Simulation summary

[LDA] Zn2SSe (R3m), (11-20) surface, 5.8 Å film: IP = 5.9 eV
[PBE] orthorhombic ordered Ge0.25Si0.75 (Amm2, No. 38), Vac(Si)⁰ (next to 1 Ge and 3 Si), biaxially strained by +0.75% in the (11-20) plane, supercell of 32 atoms, silicon-rich (remark: doubtful: it includes the strain energy of another functional's geometry): E_form = 2.4 eV
[vdW-DF-cx] rhombohedral ordered Li2S0.5Se0.5 (R-3m, No. 166), As(S), doped with 25% arsenic: cell spin magnetic moment = 1 Bohr magnetons, maximum spin magnetic moment on a single atom = 0.303 Bohr magnetons
[PET-MAD-S 1.6 (machine-learned potential)] rhombohedral calcium nitride chloride (Ca2NCl) (R-3m, No. 166), (11-20) facet, slab thickness = 9.0 Å: surface energy per unit area = 1.1 J/m2
[PET-OMAD-S (machine-learned potential)] cubic ordered Cs0.25Rb0.75 (Fm-3m, No. 225), Sr(Cs), site fraction 1/8: substitution energy = 0.4 eV
[r²SCAN+rVV10] GeBi2Se4 (R3m), sheet, 1 layer: cleavage energy = 0.3 J/m2
[BLYP] monoclinic magnesium metatitanate (MgTiO3) (C2/m, No. 12), Vac(Ti)⁰, periodic cell with 30 atoms: cell spin magnetic moment = 4 Bohr magnetons, maximum spin magnetic moment on a single atom = 1.168 Bohr magnetons
[PBE] trigonal Ga2BAl3N6 (P31m, No. 157): formation energy from the elements = -1.0 eV/atom
[RPBE] YCI (C2/m), sheet, 2 layers: work function φ = 4.2 eV
[PBE] Ta2O5 (Pbam), Zr substituting for Ta, 1 in 8: cell spin magnetic moment = 1 Bohr magnetons, maximum spin magnetic moment on a single atom = 0.163 Bohr magnetons
[PBEsol] trigonal InGaNAs (P3m1, No. 156), Sn(As) (4-fold site), site fraction 1/8: a = 3.722 Å, c-axis length = 12.69 Å, average distance from the impurity site to the 4 nearest atoms = 2.696 Å, relative change in volume per atom = 0.621 %
[revPBE] monoclinic Hf3W3C5 (Cm, No. 8) (remark: doubtful: it includes the strain energy of another functional's geometry): formation energy from the elements = -0.5 eV/atom
[LDA+U] monoclinic MgZnV2F10 (C2, No. 5) (remark: doubtful): orientationally averaged effective hole mass (harmonic average) = 5.615 m0
[PBE+D3(BJ)] GeSe2, sheet: IP = 4.9 eV
[PBE] monoclinic Y2ScIn3AlGaN8 (Cm, No. 8) (remark: doubtful: the cell and its end members may not have kept one structure): formation energy referenced to the Cm phases of Y3In3AlGaN8 and Sc3In3AlGaN8 = 22.27 meV per atom
[PBEsol] tetragonal Mg2SnSiN4 (I-4, No. 82), (100) facet, slab thickness = 7.1 Å: mean distance to the closest neighbouring atom = 1.855 Å, slab thickness d between the centres of the outermost atoms = 6.360 Å, shortest nearest-neighbor distance = 1.711 Å